First-principles data

With r2SCAN, from the Fermi surface, we obtain for SnP (space group P-3m1) a ⟨ħω_p⟩ of 1.91 eV. Calculations on the (211) surface of CuCOPF6 (space group P213) with r2SCAN+U+rVV10 (remark: perhaps lowered by a distortion) yield a surface formation energy of 0.13 J m-2. Calculations on MgTi<sub>4</sub>N<sub>4</sub> (space group #87) with DFT (r2SCAN) yield a density ρ of 4.70 g cm⁻³, a formation energy ΔE<sub>cp</sub> relative to the most competing phases of 89 meV/atom, an atomisation energy per atom of 6.04 eV atom⁻¹ and an electronic density of states at the Fermi level N(E<sub>F</sub>) of 0.32 per eV per atom. Calculations on Y<sub>3</sub>Ni<sub>2</sub>Be<sub>2</sub>Si<sub>4</sub> (space group #71) (spin-orbit: if heavy) with r2SCAN with the coupling to phonons yield a Sommerfeld constant from r2SCAN with any spin-orbit coupling correction included of 13.79 mJ/(mol K²).